Calculated properties

crystal & system & theory & remark & result \\
\hline
amorphous Ga2O3 & Ga atom (bonded to 5 O; to 4 O without the defect; 3.97 Å from the defect) at an O vacancy with one H 2.5 Å away (charge -1; as H on metal; the missing O was bonded to 3 Ga; the metals nearest to the vacant site are Ga at 1.1 Å, Ga at 1.6 Å, Ga at 2.5 Å, Ga at 3.1 Å and Ga at 3.4 Å) & DFT (r2SCAN) & such values missed their lab check; a learned potential made the glass; metals trap two of the electrons & ⁷¹Ga quadrupolar coupling constant C_Q 17.6 MHz; EFG tensor asymmetry 0.70 \\
a-InGaO (In:Ga = 1:2) & Ga atom (bonded to 4 O; 3.66 Å from the defect) at an O vacancy (charge 0; the missing O was bonded to 2 Ga; nearest metals Ga at 1.6 Å, Ga at 1.7 Å, Ga at 2.6 Å, In at 3.3 Å and In at 3.5 Å) & HSE06 on r²SCAN geometries & such values missed their lab check; a learned potential made the glass; the sign means little, as η is near 1 & ⁷¹Ga quadrupolar coupling constant C_Q -14.0 MHz \\
a-InGaO (In:Ga = 1:5) & Ga atom (bonded to 5 O; 2.42 Å from the defect) at interstitial H (charge -1; as H on metal; nearest metals Ga at 1.6 Å, Ga at 2.3 Å, Ga at 2.4 Å, Ga at 2.9 Å and In at 3.2 Å) & DFT (r2SCAN) & such values missed their lab check; a learned potential made the glass; usually not the lowest form at this charge & ⁷¹Ga quadrupolar coupling constant C_Q 20.5 MHz; EFG tensor asymmetry 0.27 \\
a-GaZnO (Ga:Zn = 5:1) & Ga atom (bonded to 4 O; 3.12 Å from the defect) at an O vacancy holding one H (charge +1; as H on metal; the missing O was bonded to 3 Ga; nearest metals Ga at 1.8 Å, Ga at 2.3 Å, Ga at 3.1 Å, Zn at 3.1 Å and Ga at 3.5 Å) & HSE06 on r²SCAN geometries & such values missed their lab check; a learned potential made the glass & ⁷¹Ga quadrupolar coupling constant C_Q 36.8 MHz \\